rVV10 gives CdI2-type CoBr2 a bulk modulus of 27 GPa. Measurements on CoBr2 (P-3m1) find a bulk modulus of 24.9 GPa.